Calculated properties

- α-cristobalite SiO2(101) surface with 4.9 single silanol groups per nm², band of the Hf-O stretch of OH bonded to Hf (mixed with the bend of OH bonded to Hf; the 3rd highest in wavenumber of 3 such; 2 modes per cell) at the reacting site before the step Hf-O-H* + TiCl4 → Hf-O-TiCl3* + HCl (earlier: HfCl4 binds at O-H and loses Cl as HCl, then H2O replaces the grafted group's Cl with OH, releasing HCl (three times)), supercell cross-section 1.6 nm²: r2SCAN+rVV10 (remark: such values missed their lab check in r2SCAN+rVV10) lowest harmonic frequency in the band 536 cm^-1, maximum harmonic wavenumber among the band's modes 551 cm^-1, harmonic frequency ω seen with the IR field perpendicular to the surface plane 538 cm^-1, IR frequency in the harmonic approximation, with the E-field along the surface 546 cm^-1